First-principles data

Calculations on the reaction SnCl4(g) → SnCl3* + Cl* (dissociative adsorption) at the two atoms of one dimer (bare Si and bare Si) on otherwise H-terminated Si(001)-(2×1) (2.36 nm² simulation cell) with r²SCAN+rVV10 yield a zero-point correction to ΔE_rxn, from the separated reactants to the product of 0.04 eV.